| Crystal | Case | Method | Remark | log10(r_net / s⁻¹) per site at 150 °C, competing reactions neglected | log10(r_net / s⁻¹) per site at 250 °C, competing reactions neglected | log10(r_net / s⁻¹) per site at 350 °C, competing reactions neglected |
|---|---|---|---|---|---|---|
| amorphous SiO₂ with 4.1 OH/nm² | reaction O-H* + Mo(C6H6)2 → O-Mo(C6H6)(C6H6·H)* at a full inhibitor layer of bis(dimethylamino)dimethylsilane (bound by SiMe2(NMe2)2 + H* → SiC4H12N* + C2H7N; 2.1 per nm²), less one molecule per cell,, at a gas pressure of 10 Pa, in a 1.45 nm² simulation cell | transition-state theory on optB88-vdW//r2SCAN+rVV10 | not checked against measurements; a spectator ligand has slipped on or left its metal; a structure isn't fully relaxed; one patch of a glass that a learned potential made; the product can fall back, so it assumes a further step that takes 1 s; the reference layer relaxed to a lower form; the slab has a lower form; with estimated vibrations | -10.6 | -8.8 | -8.9 |